First-principles data

[PBEsol ΔSCF on r2SCAN+rVV10 geometries] aminated monoclinic HfO2(001), with 3.8 bridging NH2 and 3.8 bridging OH per nm², surface Hf atom (bonded to 5 O and N, and to F of the adsorbate; 1.3 Å below the adsorbate-free surface's top heavy atom) beside reacted F2 (split into F (on N) and F (on Hf)), coverage 0.95 per nm² (remark: its lab check passed, but had no case like this; the surface is metastable, as it has a lower form; other products may be lower; less sure for a transition metal in a compound): Hf 4f7/2 BE shift from the substrate signal = 0.08 eV